compound & space group & theory & result \\
\hline
Hf₄Se & I-42d & DFT (r2SCAN) & zz component of the Hf electric-field-gradient tensor in its principal axis system 14.2 ×10²¹ V/m²; η_Q(Hf) 0.89; magnitude of C_Q(Hf) 1153 MHz; maximum hafnium nuclear quadrupole resonance (NQR) frequency 226 MHz; zz component of the Se electric-field-gradient tensor in its principal axis system 1.92 ×10²¹ V/m²; η_Q(Se) 0.00 \\
Bi₂SrTe₄ & Cmcm & hybrid DFT (HSE06) & calculated smallest direct gap 1.07 eV; calculated SOC-corrected band gap 0.00 eV \\